At the DFT-HSE06 level, Sr11(CN2)2N6 (space group P42/mnm) shows a calculated E$_g$ (direct) of 1.40 eV, a calculated band gap with SOC of 1.40 eV, a theoretical density of 4.10 g/cm³ and an E$_{compound}$ − E$_{competing}$ phases of 7 meV atom⁻¹.

According to the study of adsorption in HSE06+D4 (starting from r2SCAN's structures), the (103) facet of Zn$_2$Pd$_2$Sr (space group I4/mmm, tetragonal) has an energy of adsorption of hydrogen from D4-corrected HSE06 of -0.622 eV, an energy of adsorption of CO from the D4-corrected HSE06 hybrid functional of -1.20 eV and an E$_{ads}$(H) − E$_{ads}$(CO) (HSE06+D4) of 0.57 eV.

At the DFT-r2SCAN level, IrIn$_{24}$Si$_{23}$O$_{72}$ (space group C2, monoclinic) shows a formation enthalpy of -2.31 eV atom⁻¹.

At the DFT-r2SCAN level, Hf$_5$C$_4$O (space group C2/m, monoclinic) shows a shear modulus of elasticity of 184 GPa and an E-modulus of 440 GPa.

According to DFT-r2SCAN, the (01-12) surface of Ti3MoAl2 (space group P-3m1) has a surface formation energy of 2.50 J/m².

At the DFT-r2SCAN level, InVRu$_2$ (space group Fm$\bar{3}$m, cubic) shows a theoretical density of 10.32 g/cm³, an E$_{compound}$ − E$_{competing}$ phases of 52 meV atom⁻¹, a crystal binding energy relative to isolated atoms of 5.14 eV atom⁻¹ and a N(E$_F$) of 0.15 per eV per atom.

According to DFT-r2SCAN, Ti4ZnN2 (space group P63/mmc) has a formation enthalpy of -1.22 eV atom⁻¹.

According to DFT-r2SCAN, AlRh$_4$Ge$_3$ (space group R3, rhombohedral) has an incompressibility of 170 GPa.

At the DFT-r2SCAN level, NbIn$_8$Sc$_7$F$_{48}$ (space group R$\bar{3}$, rhombohedral) (remark: the magnetic order is undecided) shows a largest atomic magnetic moment of 1.03 μ_B, a net magnetization of 0.02 T and a ferromagnetic stabilization energy relative to the lowest competing magnetic order of 0.0 meV per magnetic atom.

According to DFT-r2SCAN, GaMo$_2$C MAX phase (space group P6$_3$/mmc, hexagonal) (face: (0 0 1), rich: C) has a (001) surface energy γ for the lowest-energy termination at the carbon-rich limit of 1.78 J/m² and a work function of the most stable (001) termination in the C-rich limit of 4.61 eV.

According to the study of a defect (r2SCAN, against HSE06's band edges), interstitial N in BaMgO2 (space group P3121) has a formation energy of the defect with the Fermi level at mid-gap, under growth conditions that favour it of 4.26 eV and an energy to form the interstitial from its elemental reservoir at a mid-gap Fermi level of 3.23 eV.

According to DFT-r2SCAN, NiBi$_{17}$Y$_6$O$_{36}$ (space group P1, triclinic) has a largest atomic magnetic moment of 1.89 μ_B.

According to DFT-r2SCAN, β-ZnP$_2$ has a theoretical density of 3.59 g/cm³, an E$_{compound}$ − E$_{competing}$ phases of -121 meV atom⁻¹ and a crystal binding energy relative to isolated atoms of 3.08 eV atom⁻¹. Experiment gives ZnP2 (P21/c) a density of 3.55 g/cm³ (β, monoclinic).

At the DFT-r2SCAN level, Mo$_4$TbCaNa$_3$O$_{16}$ (space group P$\bar{1}$, triclinic) shows a formation enthalpy of -2.55 eV atom⁻¹.

According to r2SCANh, ZnCd$_2$Mg$_{28}$GeO$_{32}$ (space group I4/mmm, tetragonal) has a formation enthalpy of -2.71 eV atom⁻¹.

At the DFT-r2SCAN level, Hf2Cu2In (space group P42/mnm) (remark: the magnetic order is undecided) shows a magnetization M of 0.09 Bohr magnetons per atom.

According to DFT-PBEsol, Pt$_{24}$PdCa$_7$O$_{48}$ (space group Cmmm, orthorhombic) has a magnetization M of 0.00 Bohr magnetons per atom.

According to r2SCAN+rVV10, CuC$_3$H$_6$S$_3$I (space group P$\bar{1}$, triclinic) has a theoretical density of 2.67 g/cm³, an E$_{compound}$ − E$_{competing}$ phases of 90 meV atom⁻¹ and a crystal binding energy relative to isolated atoms of 3.81 eV atom⁻¹.

According to DFT-r2SCAN, Sc$_4$Sr$_3$O$_9$ (space group R3, rhombohedral) has a formation enthalpy of -3.55 eV atom⁻¹.

According to DFT-HSE06, β-SnB$_4$O$_7$ has a calculated energy band gap of 4.80 eV.

At the DFT-HSE06 level, CoLa$_3$O$_7$ (space group Cmcm, orthorhombic) shows a calculated E$_g$ (direct) of 0.60 eV.

According to r2SCAN+rVV10, the (100) facet of HgCu$_2$GeTe$_2$S$_2$ (space group C2, monoclinic) has a VBM depth below vacuum of 4.86 eV.

At the DFT-HSE06 level, LuGa$_7$B$_8$F$_{32}$ (space group I$\bar{4}$2m, tetragonal) shows a calculated energy band gap of 1.53 eV.

According to DFT-r2SCAN, the (102) surface of CoSi3P3 (space group P21) (no spin) has a surface formation energy of 1.29 J/m².

At the DFT-HSE06 level, M′-TaSmO$_4$ (remark: 4f levels left out) shows a calculated E$_g$ (direct) of 6.04 eV. Experiment gives TaSmO4 (C2/c) an optical gap of 3.68 eV (diffuse reflectance).

At the HSE06+D3 level, RbInTe2 (space group I4/mcm) shows a calculated E$_g$ (direct) of 2.21 eV, a calculated band gap with SOC of 1.57 eV, a theoretical density of 5.61 g/cm³ and an E$_{compound}$ − E$_{competing}$ phases of -100 meV atom⁻¹.

According to DFT-HSE06, InS$_2$H (space group Pmn2$_1$, orthorhombic) has a calculated E$_g$ (direct) of 2.05 eV and a calculated band gap with SOC of 2.00 eV.

At the DFT-HSE06 level, Al$_{10}$Sr$_5$Si$_{14}$O$_{48}$ (space group P1, triclinic) shows a mean atomic volume of 13.7 Å^3/atom.

According to DFT-r2SCAN, CrMoP$_2$ (space group P6$_3$/mmc, hexagonal) has a shear modulus of elasticity of 105 GPa and an E-modulus of 252 GPa.

At the r2SCAN+rVV10 level, the (10$\bar{1}$1) facet of Cr$_3$Ta$_2$Si (space group P6$_3$/mmc, hexagonal) (non-spin-polarized) shows a surface formation energy of 3.77 J/m².

At the r2SCAN+rVV10 level, Ag4Hg3Sn2Se9 (space group P1) shows a mean atomic volume of 26.9 Å^3/atom.

According to r2SCAN+rVV10, ordered Hf$_{0.75}$Zr$_{0.25}$O$_2$ (space group I$\bar{4}$2m, tetragonal) has a mean atomic volume of 11.0 Å^3/atom.